Computed values

the reaction SiHCl₃* → SiHCl₂* + Cl* on Si-terminated tetragonal MoSi₂(112) precovered with 1.8 C₆H₆ per nm² (1.65 nm² cell) was studied in r²SCAN+rVV10//rev-vdW-DF2 (remark: not checked against measurements; an adsorbed state may be short-lived), where its ΔE_rxn (species adsorbed separately) equals -1.00 eV.